Simulation summary

| Compound | Symmetry | System | Method | Remark | Result |
|---|---|---|---|---|---|
| Li2PdH4 | No. 139 | - | DFT (PBEsol) | - | cell volume per atom 9.1 Å3/atom |
| Fr2KInH2F4 | No. 139 | - | DFT (PBEsol) | - | elastic constant C33 43.52 GPa; elastic constant C44 10.42 GPa; Poisson's ratio (Voigt–Reuss–Hill average) 0.286; longitudinal wave velocity of the polycrystalline aggregate 2.945 km s⁻¹; speed of sound (shear waves, polycrystal) 1.612 km s⁻¹; Debye temperature derived from elastic moduli 197.8 K |
| 3R-cuprous aluminate | - | -3% isotropic strain within the (11-20) plane | PET-MAD-S 1.6 (machine-learned potential) | - | energy difference ΔE with respect to the unstrained lattice 28.93 meV/atom; mean biaxial stress (tension positive) -16.48 GPa |
| SnSi4O9 | No. 5 | - | r2SCAN meta-GGA | - | avg. 1NN shell distance (Si site) 1.685 Å |
| Ta3TiV2C6 | No. 99 | - | OFR2 | - | electronic density of states near the Fermi level (within about 0.4 eV) 0.450 states/eV per atom |
| BaAsO3 | R3m | - | MACE-MPA-0 (machine-learned potential) | - | minimum optical phonon frequency ω_min at the Γ point (imaginary modes negative) -117.1 cm-1 |
| pyrochlore Lu2V2O7 | - | [110] axis strained uniaxially by -2.4% | r2SCAN meta-GGA | - | minimum optical phonon frequency ω_min at the Γ point (imaginary modes negative) -82.44 cm-1 |
| ScInAuAl | Pmmm | - | revTPSS | doubtful | ⟨vF⟩ 6.789 10⁵ m/s |